Calculated properties

According to DD-r2SCAN, the Bi_In defect in zinc-blende InP (charge-state-specific ground-state geometry) has a one third of the trace of the isotropic elastic dipole tensor, Tr(P)/3, in the +2 charge state with the Fermi energy at the valence-band edge (positive if the defect expands the lattice) of 5.3 eV. At the HSE06 level, the (P_Ge–Sb_Ge) defect complex in Ge-I (charge-state-specific ground-state geometry) (remark: the pair may not be bound) shows a one third of the trace of the isotropic elastic dipole tensor, Tr(P)/3, in the +2 charge state with the Fermi energy at the valence-band edge (positive if the defect expands the lattice) of 4.7 eV. According to DD-r2SCAN, the Sb_Ga defect in zinc-blende GaAs (charge-state-specific ground-state geometry) has a principal value of the isotropic elastic dipole tensor, P, for q = 0 (positive = expansive) of 10.0 eV. At the HSE06 level, the (S_Si–Zn_Si) defect complex in diamond cubic Si (charge-state-specific ground-state geometry) shows a principal value of the isotropic elastic dipole tensor, P, for q = 0 (positive = expansive) of 0.7 eV. At the r²SCAN level, Co on Zn's site in ZnTe [F-43m] (in its lowest form at each charge) (remark: not checked against measurements) shows a principal value of the isotropic elastic dipole tensor, P, for q = 0 (positive = expansive) of -1.2 eV.